Calculated properties

compound; case; functional; remark; segregation energy from the film's middle (negative if favorable) [eV per Sn]
a free-standing (-111) film of 6 cation layers cut from monoclinic (P21/c) ZrO2; bare, doped with 1 Sn for Zr per 44 Å² cell, dopants in the outermost cation layer; LDA on r²SCAN+rVV10 geometries; the same calculation in r2SCAN+rVV10 missed its lab check; -0.351